Task: estimate the LDA (VWN) result for KVH3 (Pm-3m, #221).
Answer: magnetic moment 0.00 μB per atom

Task: estimate the PBE result for WTiC (Pna21, #33) (constrained to the WMoC lattice).
Answer: computed band gap 0.00 eV

Task: estimate the non-SCC DFTB (tight binding) result for stishovite (SiO2) (P42/mnm) (+3.6% shear strain between [001] and [100]).
Answer: energy relative to the unstrained cell 8.519 meV/atom and shear stress 10.12 GPa

Task: estimate the PBE result for InGaN2 (I-42d).
Answer: formation energy -0.13 eV per atom

Q: What does PBE give for alpha-NaOH (Cmcm, #63) (-1.5% [100] uniaxial strain)?
A: The energy relative to the unstrained cell is 0.577 meV/atom and the uniaxial stress, positive in tension is -1.124 GPa.

Q: What does r²SCAN give for AuAg9InSn (P4mm, #99) (+2% strain along the [001] axis, no transverse cell relaxation)?
A: The density of states within about 0.4 eV of the Fermi level is 0.288 states/eV per atom, the energy relative to the unstrained cell is 2.955 meV/atom and the uniaxial stress, positive in tension is 2.314 GPa.

Task: estimate the r2SCAN+D3(BJ) result for Mo2SSe3 (Pmn21).
Answer: longest distance from S to its first shell of neighbours 2.407 Å

Q: What does r²SCAN give for Ag2Cu3NiSn2 (Pm, #6) (remark: doubtful: it includes the strain energy of another functional's geometry)?
A: The formation energy is 0.08 eV per atom.

Task: estimate the PBE result for TlInClBr (P4mm).
Answer: formation energy -0.85 eV per atom

Task: estimate the r2SCAN+D3(BJ) result for S (P3121, #152).
Answer: computed band gap 2.22 eV
In the lab, S (orthorhombic, Fddd) shows a band gap of 2.6 eV.

Q: What does HSE03 give for Sb2RuFeO6 (C2/m, #12)?
A: The computed band gap is 0.00 eV.

Q: What does optB88-vdW give for Ni (Fm-3m) (no spin)?
A: The computed band gap is 0.00 eV.
Experiment gives Ni (Fm-3m) a band gap of 0 eV (a metal, no gap).

Q: What does PBE give for CdHgIn2Al2O8 (Pm, #6) (under biaxial strain of -2.4% in the (001) plane, other dimensions fixed)?
A: The computed smallest direct gap is 0.628 eV.

Task: estimate the PBEsol result for ZrTa3Si8 (Cm, #8).
Answer: computed band gap 0.00 eV

Task: estimate the PET-OMat-S (machine-learned potential) result for AuScTe2 (R3m).
Answer: formation energy -0.65 eV per atom

Task: estimate the PBEsol result for AlTaO4 (I41md, #109).
Answer: computed band gap 2.57 eV

Task: estimate the SevenNet-l3i5 (machine-learned potential) result for Mg2InAl3O8 (R-3m, #166).
Answer: lowest optical phonon at the zone centre (negative if imaginary) 137.7 cm⁻¹

Task: estimate the LAK result for Ir2Ag2AlAs (P4mm, #99) (remark: doubtful).
Answer: density of states within about 0.2 eV of the Fermi level 0.146 states/eV per atom

Task: estimate the PBE result for SiGe (Cm) (+3% shear strain between [010] and [001]).
Answer: electron effective mass 0.28 electron masses

Q: What does Stillinger-Weber (force field) give for HgZnSTe (P3m1)?
A: The volume is 26.0 Å³ per atom.

Q: What does PBE give for HfSnO4 (I41md, #109)?
A: The volume is 12.8 Å³ per atom.

Task: estimate the LDA result for Ti3V2C2N3 (R3m).
Answer: density of states within about 0.2 eV of the Fermi level 0.444 states/eV per atom

Task: estimate the PBEsol result for Eu2AgCuAs2 (P-6m2, #187) (constrained to the Eu2AgCuP2 lattice) (remark: doubtful).
Answer: density of states within about 0.2 eV of the Fermi level 0.864 states/eV per atom and spin polarisation near the Fermi level 93.62 %

Q: What does GFN1-xTB (tight binding) give for Al6P4AsSb (Cm, #8)?
A: The elastic Debye temperature is 387.5 K.